Task: estimate the HISS result for SrPdMnGe2(100) surface in I-4m2 (6.4 Å thick).
Answer: work function 3.60 eV

Q: What does HSE06 give for BaYPd2Ga2(11-20) surface in P-3m1 (4.5 Å thick)?
A: The work function is 3.34 eV.

Q: What does r2SCAN give for FeCo2Ni(11-20) surface in R3m (4.9 Å thick)?
A: The work function is 4.33 eV.

Task: estimate the HSE06 result for an atomically thin sheet of Hf2SiAsTe2.
Answer: work function 4.29 eV

Q: What does PBEsol give for Ti2Pd2Ag(100) surface in P4/mbm (14.8 Å thick)?
A: The work function is 3.97 eV.

Task: estimate the r2SCAN result for MgYCu2(110) surface in Fm-3m (7.0 Å thick).
Answer: work function 3.19 eV

Task: estimate the r2SCAN result for Mg5Ag4Zn(101) surface in P4/mmm (9.8 Å thick).
Answer: work function 3.71 eV

Q: What does HLE17 give for the (110) surface of ZrIrPdAl in F-43m (6.7 Å film)?
A: The work function is 4.42 eV.

Task: estimate the PBEsol result for a slab model of the (100) surface of PdPb2 (t ≈ 14 Å, outermost Pb atoms replaced with Sn).
Answer: work function 4.27 eV

Task: estimate the HSEsol result for FePdNi4(110) surface in C2/m (12.8 Å thick).
Answer: work function 4.49 eV

Task: estimate the SOGGA result for Ru5Rh(11-20) surface in P-6m2 (6.7 Å thick).
Answer: work function 4.51 eV

Task: estimate the r2SCAN+SOC result for TaSn(001) surface in P213 (10.8 Å thick).
Answer: work function 4.12 eV